Computed values

formula; functional; result
orthorhombic Cu3Al(001) with a trigonal Sb2Te(0001) overlayer; r2SCAN+rVV10; "work of separation per unit area 1.07 J m⁻²; shortest distance across the interface 2.59 Å; contact potential difference -0.50 eV"
1L-GaS/1L-WTeS; HSE06 with r2SCAN's spin-orbit shift; "computed bandgap of WTeS 1.649 eV; computed bandgap of GaS 3.297 eV"